ZnN6 [P21/c], +1% biaxial strain in the (100) plane | r²SCAN+rVV10 | average volume per atom: 13.5 Å^3/atom
monoclinic V2MoTe6 [#12], uniaxial strain ∥ [010]: -1.5% | rVV10 (remark: doubtful) | D(E) averaged from about 0.2 eV below to about 0.2 eV above EF: 0.476 states/eV per atom
CuSiSO2 [Pmc21] | r²SCAN+rVV10 (remark: doubtful: the k-mesh, or the interpolation on it, may be too coarse) | maximum site-projected spin moment: 0.259 μB
orthorhombic HfSi2GeO8 [#35] | PET-OMAD-S (machine-learned potential) | isotropic shear modulus μ (Hill approximation): 142.9 GPa | Hill Young's modulus EH: 359.2 GPa | polycrystalline Poisson's ratio ν (Hill average): 0.257 | longitudinal acoustic velocity (polycrystalline average): 8.234 km/s | polycrystalline shear wave velocity: 4.709 km/s | Debye temperature from elastic constants: 739.5 K
La2PTe [P4/mmm] | DFT-PBEsol | average volume per atom: 29.7 Å^3/atom
trigonal RbLiGeF6 [#149] | SCAN+rVV10 | theoretical minimum direct band gap: 7.167 eV
tetragonal ZrV5C6 [#123] | DFT-PBEsol | lowest ω_opt(Γ) (< 0 if imaginary): 123.0 cm^-1
hexagonal ZnMoN2 [#194], -1.5% (10-10) biaxial strain | DFT-PBEsol (remark: without LO-TO splitting) | maximum zone-center phonon frequency (no LO-TO splitting): 743 cm^-1